Calculated properties

V_O + 2H defect close to the β-Ga2O3(-201)/amorphous SiO2 interface, 1.0 Å into the β-Ga2O3 from interface 1
functional: DFT (r2SCAN)
remark: one site in one model; a metastable level in HSE06; the passivant doesn't stay bonded at the defect; includes a wider rearrangement of the stack; the same calculation in HSE06 missed its lab check
defect transition energy (+4/+3) measured upward from the top of the β-Ga2O3 valence band: 2.52 eV

N on O's site near the interface of amorphous Al2O3 on β-Ga2O3(-201), 3.3 Å into the β-Ga2O3 from interface 1
functional: HISS
remark: one site in one model; a metastable level in HSE06; an unsure charge correction; the same calculation in HSE06 missed its lab check
defect transition energy (+4/+3) measured upward from the top of the β-Ga2O3 valence band: 1.31 eV